Simulation summary

WTi2C3 [No. 8], on the lattice of WMo2C3 / DFT-PBEsol (remark: doubtful) / electron-phonon coupling constant λ: 1.303 / electrons' mean free path at 300 K: 0.997 nm
VMoF6 [No. 148] / LDA+U (remark: doubtful: it relaxed to a cell whose proportions differ from the given one's by over 8%) / net moment: 0.62 μB per atom
LaIr3Pt2 [P6/mmm] / MS-PBEl / energy of formation: -0.50 eV per atom
CaAu2Ga3 [No. 191] / BLYP / energy of formation: -0.38 eV per atom